First-principles data

Within r2SCAN+U+rVV10, NiSn2O5 (nickel tin oxide) [Pmn2_1, no. 31] is found to have a formation energy from the elements of -1.74 eV atom⁻¹.
Within r2SCAN+U, TaWO5 (tantalum tungsten oxide) [P2_1/c, no. 14] is found to have a ρ of 8.90 g/cc and an energy relative to competing phases of 35 meV/atom.
Within HSE06, vanadium(III) oxybromide [Pmmn, no. 59] is found to have a computed lowest direct bandgap of 2.95 eV.
Within r2SCAN+U, NaCa5Ni4O12 [C2] is found to have a ρ of 4.40 g/cc and an energy relative to competing phases of 33 meV/atom.
BaHfWO6 (barium hafnium tungsten oxide) [P-1, no. 2] was studied in r2SCAN, where its volume equals 16.0 Å³/atom.
Within r2SCAN+rVV10, ScGa2CrSe6 [Cm] is found to have a formation energy from the elements of -1.04 eV atom⁻¹.
Within HSE06 with 12% exact exchange, hematite (ferric oxide) (share: 12) is found to have a HSE06 gap at a Fock exchange fraction of 12% of 1.93 eV. In the lab, Fe2O3 (R-3c) shows a band gap of 2.2 eV (hematite, direct).
NbCrP3 [P21/m] was studied in r2SCAN+rVV10, where its ρ equals 5.19 g/cc, its energy relative to competing phases equals 31 meV/atom, its atomisation energy per atom equals 4.92 eV atom⁻¹ and its electronic DOS g(EF) equals 0.21 per eV per atom.